Computed values

ScInAl2N4 (R3m)
functional: PBEsol
K_0: 223 GPa